Simulation summary

Compound	Space group	Method	Mean atoms-in-molecules (AIM) charge on Ta [e]	Mean atoms-in-molecules (AIM) charge on V [e]	Mean atoms-in-molecules (AIM) charge on Mn [e]
cubic TaVMn<sub>4</sub>	F-43m	r²SCAN	0.66	0.83	-0.37